[r2SCAN meta-GGA] AgO7Si2Zr [C2]: band gap pressure coefficient = 12.1 meV/GPa, theoretical ∂E_g/∂(ln V) = -1.85 eV, theoretical volume deformation potential of the minimum direct band gap = -1.74 eV, volume scaling exponent of the magnetic moment = -0.11, modulus of hydrostatic compression = 153 GPa
[r²SCAN+rVV10] vanadium pentachloride [P-1]: band gap pressure coefficient = -47.0 meV/GPa, theoretical ∂E_g/∂(ln V) = 0.70 eV, theoretical volume deformation potential of the minimum direct band gap = 0.16 eV, modulus of hydrostatic compression = 14.9 GPa
[r2SCAN meta-GGA] β-sodium hydrogen sulfate: band gap pressure coefficient = 131 meV/GPa, theoretical ∂E_g/∂(ln V) = -4.06 eV, theoretical volume deformation potential of the minimum direct band gap = -4.06 eV, modulus of hydrostatic compression = 30.9 GPa
[r2SCAN meta-GGA] Mg3Mo2O11Se [P-1]: band gap pressure coefficient = -1.4 meV/GPa, theoretical ∂E_g/∂(ln V) = 0.14 eV, theoretical volume deformation potential of the minimum direct band gap = 0.17 eV, modulus of hydrostatic compression = 104 GPa